DFT results

HSE06 run on Al₂In₄Sb₃As₃ in P4̄m2, No. 115, +2.4% (001) biaxial strain finished: computed Eg^dir = 0.290 eV, median photon energy of the optical transitions = 3.686 eV
evGW@r²SCAN run on TlKO in C2/m, No. 12, under uniaxial strain of +0.8% in the [100] direction finished: computed Eg^dir = 3.091 eV